Simulation summary

With r2SCAN+rVV10, we obtain for P42/nmc-phase Hf0.5Zr0.5O2 (tetragonal) (polar-phase (001) in-plane lattice, ε_∥ = -3%, this phase in its lowest-energy epitaxial orientation, single quasirandom Hf16Zr16O64 supercell) an effective coordination number of Hf of 6.5, a mean bond length of Hf of 2.123 Å, an effective coordination number of Zr of 6.6, a mean bond length of Zr of 2.136 Å, an effective coordination number of O of 3.3 and a mean bond length of O of 2.130 Å. With r2SCAN+rVV10, we obtain for perovskite-structured SrHfO3 ((110) epilayer, -2% equibiaxial strain, Pnma) (remark: not checked against measurements) an effective coordination number of Hf of 6, a largest displacement of Hf from its ideal site of 0.00 Å and a largest displacement of O from its ideal site of 0.44 Å. Calculations on P42/nmc-phase HfO2 with 1.56% O-site vacancies left uncompensated (Hf32O63 supercell in its lowest-energy orientation, clamped to the -2% biaxially strained (001) plane of the polar phase) with r2SCAN+rVV10 yield an effective coordination number of Hf of 6.5, a mean bond length of Hf of 2.131 Å, an effective coordination number of O of 3.3 and a mean bond length of O of 2.131 Å. Calculations on Pbca-HfO2 (antipolar orthorhombic polymorph) (coherent with the (011) plane of the polar phase at +2% biaxial strain, in its own most stable orientation) with r2SCAN+rVV10 yield an effective coordination number of Hf of 6.8, a mean bond length of Hf of 2.151 Å, an effective coordination number of O of 3.5 and a mean bond length of O of 2.149 Å. Calculations on a TiO2/HfO2 superlattice (rutile phase, (110) stacking) (alternating 2 and 1 cation layers, stress-free, space group P-1) with r2SCAN+rVV10 (remark: not checked against measurements; the rutile cell can't hold a distortion that may lower it) yield an effective coordination number of Hf of 6, a largest displacement of Hf from its ideal site of 0.00 Å and a largest displacement of O from its ideal site of 0.10 Å. Calculations on Ba2HfO4 in the Ruddlesden-Popper structure (sp. gr. I4/mmm, zero applied stress) with r2SCAN+rVV10 (remark: not checked against measurements) yield an effective coordination number of Hf of 6, a largest displacement of Hf from its ideal site of 0.00 Å and a largest displacement of O from its ideal site of 0.02 Å. Calculations on tetragonal (P42/nmc) HfO2 with N on 1.56% of the anion sites and F on 1.56% of the anion sites (σ = 0, Hf32O62NF supercell) with r2SCAN+rVV10 yield an effective coordination number of Hf of 6.6, a mean bond length of Hf of 2.138 Å, an effective coordination number of O of 3.3, a mean bond length of O of 2.137 Å, an effective coordination number of F of 2.8 and a mean bond length of F of 2.194 Å. With r2SCAN+rVV10, we obtain for a TiO2/HfO2 superlattice (rutile phase, (100) stacking) (2/2 periodicity in cation planes, stress-free cell of Pc symmetry) (remark: not checked against measurements) an effective coordination number of Hf of 6, a largest displacement of Hf from its ideal site of 0.08 Å and a largest displacement of O from its ideal site of 0.13 Å. Calculations on perovskite SrHfO3 with 1 Ca for Hf and 1 O vacancy in 8 formula units (lowest arrangement found, stress-free, space group P1) with r2SCAN+rVV10 (remark: not checked against measurements) yield an effective coordination number of Hf of 5.8, a largest displacement of Hf from its ideal site of 0.19 Å, a mean bond length of Ca of 2.198 Å, a shortest bond of Ca of 2.171 Å, an effective coordination number of Ca of 5 and a largest displacement of Ca from its ideal site of 0.02 Å. Calculations on rutile-phase TiO2 with 1 substitutional Hf on the Ti sublattice per 8-formula-unit supercell ((110)-oriented film under -2% biaxial strain, space group C2/m) with r2SCAN+rVV10 (remark: not checked against measurements; for one orientation of the dopants) yield an effective coordination number of Hf of 6, a largest displacement of Hf from its ideal site of 0.00 Å and a largest displacement of O from its ideal site of 0.11 Å. Calculations on Zn/Hf co-substituted wurtzite Al0.67Sc0.33N with cation-site fractions of 2.08% Zn and 2.08% Hf (cell and ions relaxed to zero stress, single Al30Sc16HfZnN48 SQS cell) with r2SCAN+rVV10 yield an effective coordination number of Hf of 4.1, a mean bond length of Hf of 2.070 Å, an effective coordination number of N of 3.8 and a mean bond length of N of 1.951 Å. Calculations on Ruddlesden-Popper Ca2HfO4 ((001) film at -2% biaxial strain, space group Pbca) with r2SCAN+rVV10 (remark: not checked against measurements) yield an effective coordination number of Hf of 6, a largest displacement of Hf from its ideal site of 0.00 Å and a largest displacement of O from its ideal site of 0.60 Å. Calculations on polar o-phase (Pca21) Hf0.5Zr0.5O2 containing uncompensated O vacancies at a site concentration of 1.56% ((001) film, ε_xx = ε_yy = -2%, single SQS cell (Hf16Zr16O63)) with r2SCAN+rVV10 yield an effective coordination number of Hf of 6.8, a mean bond length of Hf of 2.117 Å, an effective coordination number of Zr of 6.5, a mean bond length of Zr of 2.126 Å, an effective coordination number of O of 3.4 and a mean bond length of O of 2.119 Å. With r2SCAN+rVV10, we obtain for a (001) superlattice of rutile TiO2 and HfO2 (3 and 1 cation planes in turn, stress-free, space group Imma) (remark: not checked against measurements) an effective coordination number of Hf of 6, a largest displacement of Hf from its ideal site of 0.00 Å and a largest displacement of O from its ideal site of 0.09 Å. Calculations on polar orthorhombic (Pca21) HfO2 with uncompensated vacancies on 3.12% of the O sites (stress-free, Hf32O62 cell) with r2SCAN+rVV10 yield an effective coordination number of Hf of 6.6, a mean bond length of Hf of 2.129 Å, an effective coordination number of O of 3.4 and a mean bond length of O of 2.128 Å. Calculations on zinc blende GaN with Hf on 12.5% of the cation sites and compensating vacancies on 4.17% of the cation sites (stress-free, one quasi-random Ga40Hf6N48 cell) with r2SCAN+rVV10 yield an effective coordination number of Hf of 4.0, a mean bond length of Hf of 2.068 Å, an effective coordination number of Ga of 4.0, a mean bond length of Ga of 1.947 Å, an effective coordination number of N of 3.8 and a mean bond length of N of 1.958 Å. Calculations on monoclinic HfO2 (P21/c) with uncompensated O vacancies on 4.69% of O sites (σ = 0, Hf32O61 supercell) with r2SCAN+rVV10 yield an effective coordination number of Hf of 6.4, a mean bond length of Hf of 2.123 Å, an effective coordination number of O of 3.4 and a mean bond length of O of 2.124 Å. With r2SCAN+rVV10, we obtain for perovskite-phase SrTiO3 with Hf occupying 1 of the Ti sites in 4 formula units (P2 film in (001) orientation, strained +3% along both in-plane directions) (remark: not checked against measurements; for one orientation of the dopants) an effective coordination number of Hf of 5.9, a largest displacement of Hf from its ideal site of 0.09 Å, a mean bond length of Ti of 1.936 Å, a shortest bond of Ti of 1.848 Å, an effective coordination number of Ti of 5.2 and a largest displacement of Ti from its ideal site of 0.23 Å. With r2SCAN+rVV10, we obtain for perovskite-phase SrTiO3 with Hf occupying 1 of the Ti sites in 4 formula units (fully strained epitaxial (001) film on SrMoO3, P1 phase) (remark: not checked against measurements; for one orientation of the dopants) an effective coordination number of Hf of 6, a largest displacement of Hf from its ideal site of 0.04 Å, a mean bond length of Ti of 1.950 Å, a shortest bond of Ti of 1.865 Å, an effective coordination number of Ti of 5.7 and a largest displacement of Ti from its ideal site of 0.14 Å. Calculations on layered hexagonal (held flat) Al0.67Sc0.33N with Mg on 2.08% of the cation sites and Hf on 2.08% of the cation sites (stress-free, one quasi-random Al30Sc16HfMgN48 cell) with r2SCAN+rVV10 yield an effective coordination number of Hf of 4.9, a mean bond length of Hf of 2.091 Å, an effective coordination number of N of 4.6 and a mean bond length of N of 2.020 Å. Calculations on polar orthorhombic (Pca21) HfO2 with N on 3.12% of the anion sites and F on 3.12% of the anion sites (stress-free, Hf32O60N2F2 cell) with r2SCAN+rVV10 yield an effective coordination number of Hf of 6.8, a mean bond length of Hf of 2.134 Å, an effective coordination number of N of 4.0, a mean bond length of N of 2.117 Å, an effective coordination number of O of 3.4 and a mean bond length of O of 2.131 Å. Calculations on P42/nmc-phase HfO2 with 1.56% O-site vacancies left uncompensated (σ = 0, Hf32O63 supercell) with r2SCAN+rVV10 yield an effective coordination number of Hf of 6.5, a mean bond length of Hf of 2.139 Å, an effective coordination number of O of 3.3 and a mean bond length of O of 2.138 Å. With r2SCAN+rVV10, we obtain for perovskite SrHfO3 with 1 Ga for Hf and 1 Nb for Hf in 8 formula units (lowest arrangement found, stress-free, space group P-1) (remark: not checked against measurements) an effective coordination number of Hf of 6, a largest displacement of Hf from its ideal site of 0.00 Å, a mean bond length of Nb of 1.989 Å, a shortest bond of Nb of 1.973 Å, an effective coordination number of Nb of 6 and a largest displacement of Nb from its ideal site of 0.00 Å.